PBEsol ΔSCF on r2SCAN+rVV10 geometries run on clean Cu(111), C atom (bonded to 3 H and Si; one of 2 alike) of intact adsorbed SiH2Me2, coverage = 1.14/nm2 (remark: not checked against measurements) finished: core-level C 1s binding-energy shift (relative to C bonded to 3 H and Si in gaseous SiH2Me2, after adding the adsorbate-free surface's work function) = -1.25 eV